* step HI* + O* → OH* + I* on the (0001) facet of Ru: optB88-vdW//rev-vdW-DF2 (remark: not checked against measurements) Δ_rE for separately adsorbed species -1.62 eV
* CH3NHCHCH2* dissociation to CH3NHCCH2* + H* at the (0001) surface of cobalt: r2SCAN+rVV10//rev-vdW-DF2 (remark: not checked against measurements) Δ_rE for separately adsorbed species -0.08 eV
* CH2NH2* dissociation to CHNH2* + H* at the (321) surface of molybdenum: rev-vdW-DF2 (remark: not checked against measurements) Δ_rE for separately adsorbed species -0.14 eV
* Ti(N(CH3)2)2Cl2* + Al(CH3)3* → Ti(N(CH3)2)2Cl* + Al(CH3)3Cl* on the Al-terminated γ-TiAl(110) surface: r2SCAN+rVV10//rev-vdW-DF2 (remark: this method puts whole depositions too far uphill; the slab's lower magnetic state isn't used) Δ_rE for separately adsorbed species 0.60 eV
* a-SiO2 slab with 4.1 surface OH per nm², reaction O-[C6H15Si]* + MoCl5 → O-MoCl4* + [C6H15Si]Cl at a full inhibitor layer of butyl(dimethylamino)dimethylsilane (bound by SiMe2(nBu)(NMe2) + H* → SiC6H15* + C2H7N; 2.1 per nm²), slab cell with a surface area of 1.45 nm²: HSE06-D3(BJ)//r2SCAN+rVV10 (remark: not checked against measurements; one patch of a glass that a learned potential made; the separated products may be too high; the slab has a lower form) ΔE_r for non-interacting reactants going to non-interacting products 0.26 eV
* reaction Rh(acac)2* + O* → Rh(acac)* + CH3C(O)2CHC(CH3)O* on Rh(111), acac: acetylacetonate: r2SCAN+rVV10//rev-vdW-DF2 (remark: this method puts whole depositions too far uphill; the slab's lower magnetic state isn't used) Δ_rE for separately adsorbed species 1.96 eV
* (2×1) Si(100) with H on every dimer atom, one each, etch step (*Si)2(*SiH)SiH + F2(g) → (*Si)2SiHF + *SiHF (F2 breaking the Si-Si dimer bond), A = 1.18 nm² per surface cell: HSE06-D3(BJ)//r2SCAN+rVV10 (remark: not checked against measurements) reaction energy ΔE_r from the isolated reactants to the product -7.70 eV, energy change of reaction from isolated reactants to product, best site found -7.77 eV
* CH2CH* dissociation to CH2C* + H* at the (110) surface of tungsten: r2SCAN+rVV10//rev-vdW-DF2 (remark: not checked against measurements) Δ_rE for separately adsorbed species -0.31 eV
* C–C scission step star-C4* → CCC* + C* on the Si-terminated (111) facet of NiSi2, star-C4: three bare carbon atoms around a fourth: rev-vdW-DF2 (remark: not checked against measurements; the surface itself rearranges) Δ_rE for separately adsorbed species -0.61 eV
* hydroxylated monoclinic ZrO2(-111) facet bearing 4.5 bridging OH groups per square nanometer, reaction MoCl5 → MoCl4* + Cl* at a full inhibitor layer of butanethiol (bound by BuSH + OH* → C4H9S* + H2O; 3.0 per nm²), less one molecule per cell,, slab cell with a surface area of 1.33 nm²: r2SCAN+rVV10 (remark: not checked against measurements) ΔE, separated reactants → adsorbed products -2.19 eV
* OH- and NH-terminated β-Si3N4(0001) (6.0 OH/nm², 6.0 NH/nm²), reaction N-H* + Ru(EtCp)(NC4H4) → N-Ru(EtCp)* + pyrrole (Ru(EtCp)(NC4H4) = (ethylcyclopentadienyl)(pyrrolyl)ruthenium), slab cell with a surface area of 1.50 nm²: rev-vdW-DF2//r2SCAN+rVV10 (remark: not checked against measurements; other bonds change too; the slab has a lower form) ΔE, separated reactants → adsorbed products 0.39 eV, ΔE_r for non-interacting reactants going to non-interacting products 1.12 eV, product desorption energy 0.72 eV
* elementary step SiI2N(CH3)2* → N(CH3)2* + SiI2* over the Si termination of hexagonal MoSi2(10-11): r2SCAN+rVV10//rev-vdW-DF2 (remark: not checked against measurements; the surface itself rearranges) Δ_rE for separately adsorbed species -0.47 eV
* the reaction Ni(CO)* → Ni* + CO* on Ni(111): optB88-vdW//rev-vdW-DF2 (remark: this method puts whole depositions too far uphill) Δ_rE for separately adsorbed species -0.06 eV